DFT results

r2SCAN+SOC run on tetragonal Ta₃Ge₂ (No. 127), (1 0 0) face, 6.8-Å-thick slab finished: specific surface energy = 2.2 J/m²
DFT (r2SCAN) run on orthorhombic Hf₁₀ZrTiSn₄Ge₂ (No. 44) finished: ΔE_f = -0.5 eV per atom
hybrid DFT (HSE06) run on monoclinic Ga₃PAs₂ (No. 5), (1 0 0) face, 17.8-Å-thick slab finished: calculated minimum vertical band gap = 1.567 eV
vdW-DF-cx run on PtCoO2 (R-3m) finished: electronic DOS in a window of about ±0.4 eV centered on the Fermi energy = 0.272 states/eV per atom
DFT (r2SCAN) run on monoclinic Ca₂VO₃ (No. 12), point defect v_Ca⁰, supercell of 48 atoms (remark: doubtful) finished: M_tot per cell = 0.136 Bohr magnetons, max. atomic spin moment m_s = 2.263 Bohr magnetons
rVV10 run on trigonal TiSn₂S₂Se₄ (No. 164), point defect I_Se (next to 3 Ti), 1 in every 16 substituted (remark: doubtful: the moment doesn't fit the electron count, so bands are partly filled on this k-mesh) finished: M_tot per cell = 0.719 Bohr magnetons, max. atomic spin moment m_s = 0.184 Bohr magnetons
DFT-LDA run on orthorhombic CsAuS (No. 63), (0 1 0) face, 8.4-Å-thick slab finished: IP = 4.2 eV
hybrid DFT (HSE06) run on In₄Se₃S, point defect Ga_In (site 1 of 4) in a sheet, x_Ga = 6.25% finished: thickness d from the bottommost to the topmost atom = 5.381 Å, avg. dopant–NN distance (4 neighbors) = 2.491 Å, per-atom area change ΔA/A_0 = -0.851 %
BLYP run on monoclinic Y₂C₃N₆ (No. 12), point defect As_C (site 2 of 2), 1 in every 9 substituted finished: calculated energy of the lowest unoccupied state relative to the highest occupied state = 0.400 eV
hybrid DFT (HSE06) run on monoclinic Tl₂ReCl₂Br₄ (No. 12), (1 1 0) face, 11.5-Å-thick slab (remark: not the ground state) finished: net spin moment = 0.3 μB/atom
r2SCAN+SOC run on cubic barium silicide (No. 212), point defect V_Ba⁰, 48-atom cell, Ba-rich growth conditions (remark: doubtful: it includes the strain energy of another functional's geometry) finished: ΔE_f = 3.1 eV
r2SCAN+D3(BJ) run on monoclinic In₈TeS₂Se₅ (No. 6), atomically thin sheet, 2 layers thick (remark: doubtful) finished: IP = 5.8 eV